DFT results

When an ordered monolayer of the carboxylic acid C19H38O2 (R-COOH → RCOO* + ½ H2, R = octadecyl) on clean Cu(100) single-crystal surface (surface density 4.51 molecules per nm², 2 in each cell) is calculated with BEEF-vdW on rev-vdW-DF2 geometries (remark: this kind of calculation missed its lab check; such changes were mostly too negative), the work function shift ΔΦ on coating is -0.60 eV.